First-principles data

Formula; Space group; Case; Method; Remark; Result
Ni5Cu4; I4/mmm; (001) surface, 5.2 Å film; HSE06; doubtful: the cells may be in different spin or electronic states, so their differences needn't come from the stated change; "near-Fermi-level density of states (DOS, window half-width ≈ 0.2 eV) 0.251 states/eV per atom; DOS spin polarization near EF 22.86 %; largest local magnetic moment (spin contribution) 0.988 μ_B"
monoclinic TaHfSe2Te2; P2/m, No. 10; atomically thin sheet, layer count 1; HSEsol; -; near-Fermi-level density of states (DOS, window half-width ≈ 0.2 eV) 0.375 states/eV per atom